First-principles data

Q: What does RPBE//rev-vdW-DF2 give for H$_2$_ad → 2 H_ad on Mo(321) with a preadsorbed Si layer of 16.2 atoms nm⁻² (1.11 nm² cell) (remark: it binds differently on the clean surface)?
A: The TS energy shift, covered minus clean surface, gas-referenced is 1.06 eV.

Task: estimate the r2SCAN+rVV10//rev-vdW-DF2 result for the reaction Ru(tmm)(CO)3* → Ru(tmm)(CO)2* + CO* on Ru(0001) precovered with 10.1 O per nm² (1.59 nm² cell, tmm: trimethylenemethane) (remark: the same calculation in rev-vdW-DF2 missed its lab check on clean surfaces' barriers; the clean surface's value is doubtful).
Answer: TS energy shift, covered minus clean surface, gas-referenced 1.88 eV

Task: estimate the optB88-vdW//rev-vdW-DF2 result for the elementary step HCOOH* → COOH* + H* on Cl-covered Rh(111) with 6.0 preadsorbed Cl atoms per nm² (1.01 nm² cell) (remark: the same calculation in rev-vdW-DF2 missed its lab check on clean surfaces' barriers; the clean surface's value is doubtful).
Answer: TS energy shift, covered minus clean surface, gas-referenced 0.10 eV

Q: What does r2SCAN+rVV10//rev-vdW-DF2 give for O–H bond scission in adsorbed OH on Ir(111) with an O precoverage of 9.7 × 10^14 cm⁻² (1.03 nm² cell) (remark: the same calculation in rev-vdW-DF2 missed its lab check on clean surfaces' barriers; the barrier may be too high, as the path starts above the reactants' lowest state; the layer rearranges into a higher form than its reference, and a lower one may exist; the search may have missed a lower arrangement of the layer)?
A: The TS energy shift, covered minus clean surface, gas-referenced is 1.25 eV.

Q: What does r2SCAN+rVV10//rev-vdW-DF2 give for the reaction Al(C2H5)3* → Al(C2H5)2* + C2H5* on Al/Ni-terminated NiAl(110) precovered with 5.3 C2H5 per nm² (0.94 nm² cell) (remark: the same calculation in rev-vdW-DF2 missed its lab check on clean surfaces' barriers; counts from the reactant's rearranged layer; the top may be too high, as its layer is in a higher form than the reactant's; it binds differently on the clean surface)?
A: The TS energy shift, covered minus clean surface, gas-referenced is 2.06 eV.

Task: estimate the r2SCAN+rVV10//rev-vdW-DF2 result for the reaction Al(CH3)2Cl* → Al(CH3)2* + Cl* on Al-terminated θ-CuAl2(001) precovered with 2.2 acac per nm² (1.83 nm² cell, acac: acetylacetonate) (remark: the same calculation in rev-vdW-DF2 missed its lab check on clean surfaces' barriers; the layer has a lower arrangement that the search missed; the saddle has no imaginary mode on a rigid slab; the surface itself rearranges; it binds differently on the clean surface; the clean surface's cell may differ in width).
Answer: TS energy shift, covered minus clean surface, gas-referenced 0.16 eV

Task: estimate the r2SCAN+rVV10//rev-vdW-DF2 result for the dissociation of MoF$_6$* into MoF$_5$* and F* on the Si-terminated (112) surface of tetragonal MoSi$_2$ precovered with 9.7 F atoms/nm² (1.24 nm² cell) (remark: the same calculation in rev-vdW-DF2 missed its lab check on clean surfaces' barriers; the barrier may be too high, as the path starts above the reactants' lowest state; the surface itself rearranges; the layer rearranges into a higher form than its reference, and a lower one may exist; may include a further rebuilding of the surface; the clean surface's value is doubtful).
Answer: TS energy shift, covered minus clean surface, gas-referenced 1.83 eV